First-principles data

Q: What does r²SCAN+U give for VF2 in I41/amd?
A: The largest altermagnetic band splitting is 0.20 eV, the average AM spin splitting is 0.047 eV and the E(lowest non-altermagnetic order) − E(lowest altermagnetic order) is 0.9 meV per magnetic atom.

Q: What does r²SCAN+U+rVV10 give for MnSnBr4 in No. 18?
A: The largest altermagnetic band splitting is 0.15 eV, the average AM spin splitting is 0.037 eV and the E(lowest non-altermagnetic order) − E(lowest altermagnetic order) is 0.5 meV per magnetic atom.

Q: What does r²SCAN+U give for MgMn2Cl6 in No. 58?
A: The largest altermagnetic band splitting is 0.38 eV, the average AM spin splitting is 0.068 eV and the E(lowest non-altermagnetic order) − E(lowest altermagnetic order) is 0.9 meV per magnetic atom.

Task: estimate the r²SCAN+U result for BiFeO4 in No. 109.
Answer: largest altermagnetic band splitting 0.49 eV, average AM spin splitting 0.090 eV and E(lowest non-altermagnetic order) − E(lowest altermagnetic order) 33.2 meV per magnetic atom

Q: What does r²SCAN give for Cu(AsF6)F in No. 74?
A: The largest altermagnetic band splitting is 0.04 eV, the average AM spin splitting is 0.005 eV and the E(lowest non-altermagnetic order) − E(lowest altermagnetic order) is 0.0 meV per magnetic atom.

Q: What does r²SCAN give for KMo2Cl5F2 in C2?
A: The largest altermagnetic band splitting is 0.10 eV, the average AM spin splitting is 0.018 eV and the E(lowest non-altermagnetic order) − E(lowest altermagnetic order) is 0.4 meV per magnetic atom.

Q: What does r²SCAN+U give for orthorhombic LuFeO3?
A: The largest altermagnetic band splitting is 0.16 eV, the average AM spin splitting is 0.024 eV and the E(lowest non-altermagnetic order) − E(lowest altermagnetic order) is 63.1 meV per magnetic atom.

Task: estimate the r²SCAN result for SrCaFe2O5 in No. 26.
Answer: largest altermagnetic band splitting 0.01 eV, average AM spin splitting 0.003 eV and E(lowest non-altermagnetic order) − E(lowest altermagnetic order) 60.1 meV per magnetic atom

Q: What does r²SCAN+U+rVV10 give for MnFe2O2F4 in No. 58?
A: The largest altermagnetic band splitting is 0.02 eV, the average AM spin splitting is 0.002 eV and the E(lowest non-altermagnetic order) − E(lowest altermagnetic order) is 15.6 meV per magnetic atom.

Q: What does r²SCAN give for MnRuO4 in No. 109?
A: The largest altermagnetic band splitting is 0.43 eV, the average AM spin splitting is 0.109 eV and the E(lowest non-altermagnetic order) − E(lowest altermagnetic order) is 10.7 meV per magnetic atom.

Task: estimate the r²SCAN+U result for nickel selenite (NiSeO3) in No. 62.
Answer: largest altermagnetic band splitting 0.13 eV, average AM spin splitting 0.022 eV and E(lowest non-altermagnetic order) − E(lowest altermagnetic order) 9.0 meV per magnetic atom

Task: estimate the r²SCAN result for LiMn2AgAs2 in No. 93.
Answer: largest altermagnetic band splitting 0.41 eV, average AM spin splitting 0.109 eV and E(lowest non-altermagnetic order) − E(lowest altermagnetic order) 14.9 meV per magnetic atom